r2SCAN+rVV10 gives C3H10N10O (P-1, No. 2) a B/G of 2.12, a longitudinal wave velocity of 4.21 km/s, a transverse wave speed c_T of 2.27 km/s, a Debye sound velocity v_D of 2.53 km/s, a Debye temperature θ_D of 369 K and a κ_L,min of 1.2 W/(m K).

r2SCAN meta-GGA gives Pb2TlPd3Ca3 (Amm2, No. 38) a mean Bader atomic volume of calcium of 14.1 Å³, a mean Bader atomic volume of palladium of 26.5 Å³, a mean Bader atomic volume of thallium of 28.8 Å³ and a mean Bader atomic volume of lead of 29.5 Å³.

r2SCAN meta-GGA predicts that RbCr5S8 (C2/m) has a conduction-band density-of-states effective mass of 2.6 m_0, a CB effective density of states at room temperature of 1e+20 per cm³, an energy offset of the next same-spin conduction band of 0.09 eV, a valence-band hole effective mass of 1.7 m_0, a density-of-states mass m_d* for holes of 3.8 m_0 and an effective density of states for holes at room temperature of 1.9e+20 per cm³.

r2SCAN+rVV10 predicts that C8H10Br2MnN4O2 (C2/c, No. 15) has an EFG V_zz (Mn) of 0.88 ×10²¹ V/m², a (V_xx − V_yy)/V_zz at the Mn site of 0.41, a magnitude of C_Q(Mn) of 7.03 MHz, a Mn NQR frequency ν_NQR (highest line) of 2.04 MHz, an EFG V_zz (O) of -14.8 ×10²¹ V/m² and a (V_xx − V_yy)/V_zz at the O site of 0.79.

r2SCAN meta-GGA predicts that Pt2BaSb2 (P4/nmm, No. 129) has a spectral width of the indefinite-permittivity range of 0.00 eV and an average interband ε₂ between 800 and 2500 nm of 24.

HSE06 hybrid DFT gives Na3Ca2PaO6 (C2/m) a computed direct band gap of 5.45 eV, a computed band gap including spin-orbit coupling of 5.21 eV and a computed minimum direct band gap with spin-orbit coupling of 5.21 eV.

r2SCAN meta-GGA predicts that ZnCa3Sr (Cm, No. 8) has an E_form of -0.09 eV atom⁻¹.

HSE06 hybrid DFT predicts that Sc2OBr2 (C2/m, No. 12) has a computed direct band gap of 0.75 eV.